Calculated properties

formula & symmetry & case & functional & result \\
\hline
Bi1 Cd4 P2 Rb1 & R$\bar{3}$m, No. 166 & - & r2SCAN+rVV10 & density of states within about 0.2 eV of the Fermi level 0.097 states/eV per atom \\
GdSc2ZnN & P4/mmm & at 2.5 GPa & PBEsol+SOC & density of states within about 0.2 eV of the Fermi level 0.779 states/eV per atom; largest spin moment on one atom 6.823 μB; largest orbital moment on one atom, in size 0.016 μB \\